Computed values

formula  symmetry  case  functional  strain energy Es [meV per atom]  σ (uniaxial, tension positive) [GPa]
Bi2AlGa  P-4m2  +2% uniaxial strain along [001], other dimensions held  DFT-LDA  2.624  1.369